Formula & Symmetry & observed & Theory & Result \\
\hline
C8H6Cl2O2 & P-1 & - & r²SCAN+rVV10 shifted to the HSE06 gap & refractive index at 589 nm (at 24° from a) 1.56; refractive index at 589 nm (at 45° from b) 1.88; refractive index at 589 nm (at 40° from c) 2.02 \\
Li2CrCl4 & C2/m & - & r²SCAN+U shifted to the HSE06 gap & refractive index at 589 nm (at 33° from a) 1.72; refractive index at 589 nm (along b) 1.76; refractive index at 589 nm (at 36° from c) 1.77 \\
SrCaPb2Cl8 & P2/m & - & r²SCAN shifted to the HSE06 gap with spin–orbit coupling & refractive index at 589 nm (at 30° from c) 1.88; refractive index at 589 nm (at 30° from a) 1.92; refractive index at 589 nm (along b) 1.94 \\
Li₂TaSbO₆ & No. 146 & - & r²SCAN shifted to the HSE06 gap & refractive index at 589 nm (across c) 2.02; refractive index at 589 nm (along c) 2.04 \\
RbLiNbCl₆ (rubidium lithium niobium chloride) & No. 163 & - & r²SCAN+rVV10 shifted to the HSE06 gap & refractive index at 589 nm (across c) 1.70; refractive index at 589 nm (along c) 1.75 \\
Ca₂Zr₇O₁₆ (calcium zirconium oxide) & No. 148 & - & r²SCAN shifted to the HSE06 gap & refractive index at 589 nm (across c) 2.06; refractive index at 589 nm (along c) 2.11 \\
CsTlHgS₂ (cesium thallium mercury sulfide) & No. 13 & - & r²SCAN+rVV10 shifted to the HSE06 gap & refractive index at 589 nm (at 16° from c) 2.59; refractive index at 589 nm (at 27° from a) 2.69; refractive index at 589 nm (along b) 2.88 \\
NH4MgBr3 & P63 & - & r²SCAN+rVV10 shifted to the HSE06 gap & refractive index at 589 nm (across c) 1.78; refractive index at 589 nm (along c) 1.75 \\
Tl₃NdY₂Se₆ (thallium neodymium yttrium selenide) & No. 12 & - & r²SCAN+rVV10 shifted to the HSE06 gap & refractive index at 589 nm (along b) 2.95; refractive index at 589 nm (along a) 2.95; refractive index at 589 nm (perpendicular to the ab plane) 3.06 \\
CsRbY₂S₄ (cesium rubidium yttrium sulfide) & No. 187 & - & r²SCAN+rVV10 shifted to the HSE06 gap & refractive index at 589 nm (across c) 2.26; refractive index at 589 nm (along c) 2.19 \\
Cu2ZnSnS4 & I-42m & Cu2ZnSnS4 (I-4): refractive index 2.812 (at 619.9 nm, 300 K, spectroscopic ellipsometry) & r²SCAN shifted to the HSE06 gap & refractive index at 589 nm (across c) 2.97; refractive index at 589 nm (along c) 3.14 \\
BaNi₂S₃ (barium nickel sulfide) & No. 92 & - & r²SCAN shifted to the HSE06 gap & refractive index at 589 nm (across c) 2.77; refractive index at 589 nm (along c) 3.18 \\
Pb3Te2S & Immm & - & r²SCAN+rVV10 shifted to the HSE06 gap & refractive index at 589 nm (along a) 6.48; refractive index at 589 nm (along b) 5.97; refractive index at 589 nm (along c) 6.62 \\
AgAsS₂O₈ & No. 148 & - & r²SCAN shifted to the HSE06 gap & refractive index at 589 nm (across c) 1.95; refractive index at 589 nm (along c) 1.98 \\
RbK₂CoO₄ (rubidium potassium cobalt oxide) & No. 121 & - & r²SCAN+U shifted to the HSE06 gap & refractive index at 589 nm (across c) 2.26; refractive index at 589 nm (along c) 1.87 \\
SrLaO₂At & No. 11 & - & r²SCAN shifted to the HSE06 gap with spin–orbit coupling & refractive index at 589 nm (nearly perpendicular to the bc plane) 2.05; refractive index at 589 nm (along b) 2.10; refractive index at 589 nm (at 5° from c) 2.15 \\
NaCuNpTe₃ (sodium copper neptunium telluride) & No. 63 & - & r²SCAN+rVV10 shifted to the HSE06 gap & refractive index at 589 nm (along a) 3.45; refractive index at 589 nm (along b) 2.97; refractive index at 589 nm (along c) 3.01 \\
C₃H₅CdNO₂S & No. 19 & - & r²SCAN+rVV10 shifted to the HSE06 gap & refractive index at 589 nm (along a) 1.94; refractive index at 589 nm (along b) 1.94; refractive index at 589 nm (along c) 1.86 \\
NaZn2GaCl6 & C2/c & - & r²SCAN+rVV10 shifted to the HSE06 gap & refractive index at 589 nm (at 36° from c) 1.81; refractive index at 589 nm (at 44° from a) 1.84; refractive index at 589 nm (along b) 1.85 \\
C13H11Br2NO3S2 & P-1 & - & r²SCAN+rVV10 shifted to the HSE06 gap & refractive index at 589 nm (at 37° from a) 1.63; refractive index at 589 nm (at 27° from c) 2.08; refractive index at 589 nm (at 48° from b) 2.93 \\
Sr₇GeN₆ & No. 60 & - & r²SCAN shifted to the HSE06 gap & refractive index at 589 nm (along a) 2.60; refractive index at 589 nm (along b) 2.58; refractive index at 589 nm (along c) 2.59 \\
Mn₃VCl₈ (manganese vanadium chloride) & No. 166 & - & r²SCAN+U+rVV10 shifted to the HSE06 gap & refractive index at 589 nm (across c) 1.89; refractive index at 589 nm (along c) 1.82 \\
BaYZn₃CoO₇ & No. 36 & - & r²SCAN+U shifted to the HSE06 gap & refractive index at 589 nm (along a) 1.99; refractive index at 589 nm (along b) 2.02; refractive index at 589 nm (along c) 1.99 \\
Bi₂CuPaS₆ (bismuth copper protactinium sulfide) & No. 146 & - & r²SCAN shifted to the HSE06 gap with spin–orbit coupling & refractive index at 589 nm (across c) 3.91; refractive index at 589 nm (along c) 3.66 \\
RbIn2AcCl6 & R3 & - & r²SCAN+rVV10 shifted to the HSE06 gap & refractive index at 589 nm (across c) 1.94; refractive index at 589 nm (along c) 1.95 \\
TlMgPO₄·6H₂O & No. 31 & - & r²SCAN+rVV10 shifted to the HSE06 gap & refractive index at 589 nm (along a) 1.61; refractive index at 589 nm (along b) 1.62; refractive index at 589 nm (along c) 1.62 \\
KWCl₆ (potassium tungsten chloride) & No. 15 & - & r²SCAN+U+rVV10 shifted to the HSE06 gap & refractive index at 589 nm (at 13° from c) 2.21; refractive index at 589 nm (along b) 2.28; refractive index at 589 nm (at 19° from a) 2.47 \\
C₁₃H₁₉ClO₄ & No. 4 & - & r²SCAN+rVV10 shifted to the HSE06 gap & refractive index at 589 nm (at 25° from c) 1.59; refractive index at 589 nm (at 24° from a) 1.62; refractive index at 589 nm (along b) 1.66 \\
Na2CdGeSe4 & C2 & - & r²SCAN+rVV10 shifted to the HSE06 gap & refractive index at 589 nm (along b) 2.47; refractive index at 589 nm (along a) 2.53; refractive index at 589 nm (perpendicular to the ab plane) 2.68 \\
FePaGe₂O₈ & No. 119 & - & r²SCAN+U shifted to the HSE06 gap & refractive index at 589 nm (across c) 2.13; refractive index at 589 nm (along c) 2.16 \\
Ga₂₇As₂₆N & No. 1 & - & r²SCAN shifted to the HSE06 gap & refractive index at 589 nm (at 48° from b) 3.66; refractive index at 589 nm (at 24° from c) 3.71; refractive index at 589 nm (at 19° from a) 3.76 \\
TlZnInCl₄ (thallium zinc indium chloride) & No. 11 & - & r²SCAN+rVV10 shifted to the HSE06 gap & refractive index at 589 nm (along b) 2.04; refractive index at 589 nm (nearly perpendicular to the bc plane) 2.07; refractive index at 589 nm (at 7° from c) 2.12 \\